| formula | symmetry | system | method | bulk modulus [GPa] |
|---|---|---|---|---|
| PbPtN | P4₂/mmc | - | LDA | 114 |
| InPb₂ | I4/mmm | - | MACE-MPA-0 (machine-learned potential) | 36 |
| Ir2PtNi | P4/mmm | - | MACE-MPA-0 (machine-learned potential) | 314 |
| IrNiCu₃Al₅ | P4mm | - | PBEsol | 159 |
| Hf₄C₃O | Cmmm | - | r²SCAN | 248 |
| Zn₇STe₆ | R3̄m | - | PET-OMAD-S (machine-learned potential) | 64 |
| MgCu₂HfTe₄ | I4̄2m | - | PET-OMat-S+D3(BJ) (machine-learned potential) | 52 |
| Fe7Ni2 | P-3m1 | - | PET-OMat-S (machine-learned potential) | 159 |
| Sb2SSe2 | P-3m1 | - | rev-vdW-DF2 | 35 |
| RuCu₂Al₃ | P3̄m1 | - | r²SCAN | 162 |
| MnCo₂PtNi₄ | P4/mmm | - | SevenNet-0 (machine-learned potential) | 214 |
| TaRu₂Al₅ | I4/mmm | at 6 GPa | HSE06 | 180 |